Calculated properties

At the LAK on r2SCAN geometries level, an In atom (bonded to 6 O; 3.99 Å from the defect) at an O vacancy (charge 0; the missing O was bonded to 1 Ga and 2 Zn; nearest metals Ga at 1.6 Å, Zn at 1.7 Å, Zn at 2.1 Å, Zn at 2.9 Å and Ga at 3.0 Å) in amorphous InGaZnO4 of low density (5.24 g/cm³) (remark: such values missed their lab check, which had only other elements; a learned potential made the glass; includes a lasting rearrangement of the glass) shows a ¹¹⁵In nuclear quadrupole coupling constant (C_Q) of 310 MHz.